First-principles data

RPBE//r²SCAN+rVV10 run on otherwise bare InN(10-10), reaction C2H5* + H* → C2H6(g) (recombinative desorption) at two bonded surface atoms (In-C2H5 and N-H), 1.61 nm² simulation cell (remark: r2SCAN+rVV10 missed its lab check on barriers) finished: activation barrier = 2.32 eV, reverse barrier (from the adsorbed products) = 1.17 eV
r²SCAN run on AlN (hexagonal, P63mc) with 2.78% O occupancy on the N site (1.3×10²¹ cm⁻³), neutral dopants on a regular lattice, r2SCAN cell of the dopant-free crystal, SOC off (remark: the same calculation in HSE06 missed its lab check) finished: theoretical change in the band gap (undoped host with as many electrons in jellium) = -0.020 eV
r²SCAN + T-matrix run on zinc-blende Ge0.5Si0.5, Ca replacing Si (Ca_Si), ordered approximant, charge state q = -2, with Ca off-centering (remark: not checked against measurements; the real, disordered material conducts heat much less well) finished: lowest resonant phonon-scattering frequency (sharp or broad, from the scattering phase shifts) = 1.8 THz
G0W0@ωB97X-D3(BJ)//ωB97X-D3(BJ) run on gaseous Te(vinyl)2, name: divinyltellurium finished: binding energy of occupied level 1 (counted from the highest, with levels of like energy grouped) = 7.7 eV
r²SCAN+rVV10 run on SiCO glass without hydrogen (carbon content 9 at.%, represented by Si42C10O64), reaction Si-O + CH3OH → Si-OCH3 + H-O of one molecule with one Si-O bond, one site chosen for a low-lying TS, d(Si–O) = 1.67 Å, ∠Si–O–Si = 158°, 4 O on the attacked Si, 2 Si on the leaving O (remark: barely checked against measurements; the glass is a bond-switching model; other bonds change too; probably about 0.2 eV too low, to judge by coupled cluster on molecules; includes the molecule's move from another atom, where it may react more easily) finished: activation barrier (from the molecule's lowest state beside the bond) = 0.66 eV
RPBE//rev-vdW-DF2 run on cleavage of AlBrI3* into AlI3* + Br* on a D0₂₃ ZrAl3(110) slab terminated by Al (remark: only an estimate, as no saddle converged; further bonds break past the saddle) finished: activation barrier from the adsorbed reactant = 0.66 eV
harmonic transition-state theory on optB88-vdW//rev-vdW-DF2 run on Hf(N(CH3)2)2(Cp)* → Hf(N(CH3)2)2* + (Cp)* on the Hf/N-terminated HfN(100) surface (remark: the same calculation in rev-vdW-DF2 missed its lab check on barriers; the barrier may be too low, as DFT didn't follow the whole path; a much lower path may exist; DFT didn't follow the whole path) finished: log10 of the forward rate constant in s⁻¹ (200 °C) = 1.6, log10 of the forward rate constant in s⁻¹ (300 °C) = 3.7, log10 of the forward rate constant in s⁻¹ (400 °C) = 5.1, log10 of the backward rate constant in s⁻¹ (300 °C, per site at unit coverages) = 2.1
ωB97X-D3(BJ) run on product complex of the gas-phase ligand exchange Ti(N(CH3)2)2Cl2 + Al(CH3)3 → Ti(N(CH3)2)(CH3)Cl2 + Al(N(CH3)2)(CH3)2, singlet state finished: Al-N distance (bond that the reaction forms) = 1.94 Å, Al-N Mayer bond order (bond that the reaction forms) = 0.56
ωB97M-V//r²SCAN+rVV10 run on SiH2(NHtBu)2 adsorbed on bare hexagonal La2O3(0001), coverage 0.83 per nm², intact (remark: not checked against measurements) finished: adsorption energy (negative if bound) = -1.84 eV
HSE06 ΔSCF on r²SCAN+rVV10 geometries run on hydroxylated α-Al2O3(0001) surface with 15.3 bridging OH groups per nm², Al atom (in AlHO; bonded to O, and to 3 O of the surface) of the adsorbed product of the step (O)2AlCl* + H2O → (O)2Al(OH)* + HCl (earlier: AlCl3 monomer binds at O-H and loses Cl as HCl, then the grafted group loses Cl as HCl to another O-H), surface coverage 0.73 nm⁻² (remark: its lab check passed, but had no case like this; the product may have lower forms) finished: core-level Al 2p3/2 binding-energy shift (relative to the substrate's own line) = 0.00 eV
r²SCAN + harmonic transition-state theory run on Si dangling bond back-bonded to three Si atoms near the HfSiO4/Si(001) interface, 0.6 Å into the Si from interface 1, the upper (001) face of Si against HfSiO4, total charge 0, reaction: Si-H → H in one of that atom's back bonds (remark: one path at one site in one model; only H's modes are counted, with one too many at the saddle; no tunnelling; the same calculation in HSE06 missed its lab check) finished: kinetic isotope effect on the forward rate, hydrogen over deuterium (at 125 °C) = 1.3, kinetic isotope effect on the forward rate, hydrogen over deuterium (at 400 °C) = 1.1, kinetic isotope effect on the reverse rate, hydrogen over deuterium (at 125 °C) = 1.1, kinetic isotope effect on the reverse rate, hydrogen over deuterium (at 400 °C) = 1.0
ωB97X-D3(BJ) run on pre-reactive complex for the protonolysis reaction Nb(CH3)3Cl2 + N2H4 → Nb(NH2NH)(CH3)2Cl2 + CH4 in the gas phase, singlet state finished: H-C distance (bond that the reaction forms) = 2.60 Å, H-C Mayer bond order (bond that the reaction forms) = 0.00